{"formula": "V3Mo2Sn", "sg": "Cmmm", "xc": "MACE-MPA-0 (machine-learned potential)", "shear modulus (Hill average) [GPa]": 65.20, "Young's modulus (Hill average) [GPa]": 174.7, "highest zone-centre vibration of the computed cell [cm⁻¹]": 275.1, "energy of mixing from Mo5Sn and V5Sn in the Cmmm structure [meV/atom]": -111.7, "Poisson's ratio (Hill average)": 0.340, "longitudinal speed of sound in a polycrystal [km/s]": 5.653}
{"formula": "NaBaScSi2O7", "sg": "P21/m", "case": "H substituting for O (site 1 of 5), 1 in 14", "xc": "DFT-HSE06", "calculated widest gap near the Fermi level [eV]": 3.265, "calculated gap between filled and empty levels [eV]": 2.253, "net spin moment of the cell [μB]": 1, "largest spin moment on one atom [μB]": 0.101}
{"formula": "TaFeAs", "sg": "Pnma", "case": "neutral vacancy on the iron sublattice (VFe), 24 atoms per supercell, pure elements as reference", "xc": "DFT-PBEsol", "defect formation energy [eV]": 0.9}
{"formula": "HfTa3V8", "sg": "P3m1", "xc": "PET-MAD-S 1.6 (machine-learned potential)", "bulk modulus [GPa]": 152}